Calculated properties

According to r2SCAN+rVV10//rev-vdW-DF2, SiH₂CH₂CHCH₂* on the Si-terminated RhSi(011) surface (MnP structure type, axes b < a < c) (remark: the same calculation in rev-vdW-DF2 missed its lab check) has a formation energy relative to CH₄(g), SiH₄(g) and H₂(g) of 1.26 eV.

According to DD-PBE0 on HSE06 geometries, a nearest-neighbor Feᵢ–Ga_Si pair in diamond cubic silicon (charge +1, spin 2, about Cs symmetry, nucleus: Si with 4 Si at 2.36 to 2.40 Å and 1 Fe at 2.89 Å, 2.89 Å from the atom with the most spin, mean of 2 alike) has a Voronoi spin population of the atom of 0.006 electrons.

According to ωB97M-V/SMD//B3LYP-D4, the aqueous cleavage of the Si-O bond of SiF3-OSiH3 (a cluster model of SiO2) by water (helped by H2PO4⁻) (3 further explicit waters, etchant at 1 mol/L, associative path) (remark: this method missed its lab check) has an overall free-energy barrier ΔG‡ (25 °C, largest climb from the reactants or any earlier minimum, even an off-pathway one) of 50.7 kJ/mol, a lg(k/s⁻¹) per bond from Eyring theory at 25 °C and c(etchant) = 1 mol/L of 3.9 and a log10 of the dilute-limit bimolecular TST rate constant per bond in M⁻¹ s⁻¹ at 25 °C of 7.1.

At the scalar-relativistic r2SCAN level, a pair of neutral N and Lu atoms in vacuum (lowest-energy spin-unrestricted solution found) shows an expectation value of the S² operator with the atoms 1.1 Å apart of 0.67, an expectation value of the S² operator with the atoms 1.2 Å apart of 0.74, an expectation value of the S² operator with the atoms 1.3 Å apart of 2.00, an expectation value of the S² operator with the atoms 1.4 Å apart of 2.00, an expectation value of the S² operator with the atoms 1.5 Å apart of 0.32 and an expectation value of the S² operator with the atoms 1.6 Å apart of 0.45.

At the r2SCAN meta-GGA level, an O atom (bonded to 3 In; 3.40 Å from the defect) at interstitial H (charge -1; as H on metal; nearest metals In at 1.8 Å, Ga at 1.8 Å, In at 3.1 Å, Ga at 3.1 Å and In at 3.4 Å) in amorphous In-Ga-Zn-O (In:Ga:Zn = 3:1:1) (remark: not checked against measurements; a learned potential made the glass; usually not the lowest form at this charge; without the cell's charged background, about 0.2 eV higher per unit of positive charge; with the core hole its sign may differ) shows an initial-state ΔBE(O 1s) vs. the O mean in the defect-free film of -0.31 eV and an initial-state oxygen 1s core-electron binding energy minus that of the same atom without the defect of -0.03 eV.

At the DD-PBE0 on HSE06 geometries level, Al on Sn's site in rutile SnO2 [P42/mnm] (charge 0, spin 1/2, about C2v symmetry, nucleus: O with 1 Al at 1.95 Å and 2 Sn at 2.06 to 2.07 Å, 2.74 Å from the atom with the most spin, mean of 4 alike) shows an isotropic ¹⁷O HFCC of -3.21 MHz, an anisotropic part b of the ¹⁷O hyperfine interaction (A∥ = a_iso + 2b) of -4.87 MHz, a ¹⁷O nuclear quadrupole coupling e²Qq/h of 5.52 MHz and a Voronoi spin population of the atom of 0.026 electrons.

At the rev-vdW-DF2 level, Pt(CH3)(cod) adsorbed on Si-terminated PtSi(011) (axes b < a < c) (cod: 1,5-cyclooctadiene) shows a net Bader charge of the adsorbate of -0.68 e, a work-function difference between the surface with and without the adsorbate, one adsorbate per 1.58 nm² of -0.96 eV and an upper end of the adsorbate's harmonic vibrational spectrum of 3051 cm^-1.

At the r2SCAN+rVV10 on rescaled rev-vdW-DF2 geometries level, Sn substituting for one Ni atom at a depth of 2.1 Å in Al/Ni-terminated NiAl(110) (remark: the same calculation in rev-vdW-DF2 missed its lab check on pure metals; metastable, as a structure with a displaced host atom lies over 1 eV lower) shows a substitution energy (Sn taken from solid α-Sn, Ni returned to ferromagnetic solid Ni) of 3.04 eV and a segregation energy E_seg with respect to the same type of site at a depth of 4.2 Å (negative if this site is favoured) of -0.79 eV.

At the DFT (PBEsol) level, an anatase TiO₂ supercell of 8 formula units with 1 Nd substituting for Ti and 1 F for O (stress-free Cm phase, most stable arrangement tested, ideal anatase frame with a ≤ b) (remark: the same calculation in PBEsol on the r2SCAN+rVV10 structure missed its lab check) shows a high-frequency dielectric constant along a of 5.71, a high-frequency relative permittivity ε∞ in the b direction of 6.26 and an optical permittivity ε∞ along c of 5.70.

According to r2SCAN+rVV10, an O atom (bonded to 2 Si of the surface) of adsorbed atomic O on clean NiSi(010) (Pnma setting, b the shortest axis) (0.89 nm⁻² coverage) (remark: the thin slab distorts; the surface is metastable, as it has a lower form; a bond of the surface opens) has a shortest adsorbate–surface O–Si distance of 1.70 Å, a d_max(O–Si) to the surface of 1.71 Å and a z coordinate relative to the highest non-hydrogen atom of the slab without adsorbate of 1.1 Å.

According to LAK on r2SCAN geometries, an In atom (bonded to 5 O; to 6 O without the defect; 2.62 Å from the defect) at an O vacancy (charge +2; the missing O was bonded to 3 In and 1 Zn; nearest metals In at 2.4 Å, Zn at 2.5 Å, In at 2.6 Å, In at 2.6 Å and In at 3.4 Å) in amorphous In-Ga-Zn-O (In:Ga:Zn = 2:1:1) (remark: such values missed their lab check, which had only other elements; a learned potential made the glass) has a ¹¹⁵In quadrupolar coupling constant C_Q of 251 MHz.

At the r2SCAN meta-GGA level, a Zn atom (bonded to 4 O; 3.61 Å from the defect) at an O vacancy holding one H (charge +1; as H on metal; the missing O was bonded to 4 In; nearest metals In at 1.9 Å, In at 2.3 Å, In at 2.3 Å, In at 2.4 Å and In at 3.8 Å) in amorphous In-Ga-Zn oxide (In:Ga:Zn = 5:1:6) (remark: such values missed their lab check; a learned potential made the glass) shows a ⁶⁷Zn quadrupolar coupling constant C_Q of -20.9 MHz and a quadrupole asymmetry parameter η of 0.51.

According to RPBE//rev-vdW-DF2, CH₂CC* dissociation into CHCC* + H* on ScSi(010) (Sc/Si termination, c < a < b setting) has an activation barrier relative to the adsorbed reactant of 1.36 eV.

At the r2SCAN+rVV10 level, the reaction MoO2Cl2 → MoO2Cl* + Cl* at a full inhibitor layer of ethanol (bound by EtOH → C2H5O* + H*; 5.1 per nm²), less one molecule per cell, on bare C54 TiSi₂(001) surface (1.57 nm² surface unit cell) (remark: not checked against measurements; other bonds change too; the inhibitors move aside, over an unknown barrier; the slab has a lower form) shows a ΔEr for forming the adsorbed products from the non-interacting reactants of -2.47 eV.

At the HSE06 on r2SCAN geometries level, an H atom (neighbours Ga at 2.20 Å (which has 3 O); nearest O at 2.68 and 2.76 Å; H at 0.771 Å) at an O vacancy holding two H (charge +1; as H2; the missing O was bonded to 3 Ga; nearest metals Ga at 1.9 Å, Ga at 2.4 Å, Ga at 2.8 Å, Ga at 3.0 Å and Ga at 3.2 Å) in amorphous In-Ga-Zn-O (In:Ga:Zn = 1:4:1) (remark: not checked against measurements; a learned potential made the glass; this form is never the stable one in HSE06) shows an A_iso(¹H) of -50 MHz, a weakest principal hyperfine coupling to the hydrogen-1 nucleus of -2.9 MHz, a ¹H hyperfine coupling tensor principal component (intermediate in magnitude) of -73.3 MHz and a largest-magnitude eigenvalue of the ¹H hyperfine matrix of -73.8 MHz.

At the DFT-LDA level, P42/nmc tetragonal ZrO₂, La on 6.25% of cation sites, compensating O vacancies on 1.56% of O sites (lattice-matched to the polar phase's (111) plane under +3% biaxial strain, own minimum-energy orientation, cation disorder from a single Zr₃₀La₂O₆₃ SQS) (remark: not checked against measurements; the tetragonal cell is distorted, and is tetragonal only on average) shows a shortest pseudocubic lattice parameter of 5.123 Å, a pseudocubic lattice parameter bpc, with apc ≤ bpc ≤ cpc of 5.134 Å and a longest pseudocubic lattice constant of 5.222 Å.